Simulation summary

- Mg$_2$IrH$_7$ in R$\bar{3}$m: r2SCAN meta-GGA energy separation between the two highest valence bands 0.21 eV
- La$_2$MgNi$_2$ in Immm: r2SCAN meta-GGA ω$_p$ 3.17 eV, √⟨v_F²⟩ 3.16 ×10⁵ m/s, ρ$_{0λ}$ product 17.0 ×10⁻¹⁶ Ω m², minimum plasma frequency 2.77 eV, highest plasma frequency ω$_p$ in any direction 3.50 eV, ρ × λ (best axis) 14.8 ×10⁻¹⁶ Ω m²
- MgRh$_2$In$_2$ in Imma: r2SCAN meta-GGA shortest Rh–In distance 2.67 angstrom, shortest Mg–Rh distance 2.72 angstrom
- Na$_3$Ca$_2$TaO$_6$ in Fddd: r²SCAN with spin–orbit coupling SOC-corrected r2SCAN band gap 4.81 eV
- Mn2FeCo2IrAl2 in P-4m2: r2SCAN meta-GGA shear modulus μ 104 GPa, Young modulus 257 GPa, Poisson's ratio (μ) 0.24, density 8.86 g/cm3, bulk modulus −V(∂P/∂V) 162 GPa, universal anisotropy index A^U 0.99
- TlAsTe2 in R3m: HSE06 hybrid DFT calculated E$_{gap}$ 0.51 eV; vs experiment: TlAsTe2 (amorphous): optical gap = 0.62 eV (300 K)
- MnAl2 in I41/amd: r2SCAN meta-GGA atomic volume 14.1 Å³/atom
- TiVWMn in F$\bar{4}$3m: r2SCAN meta-GGA calculated band gap including spin-orbit coupling 0.00 eV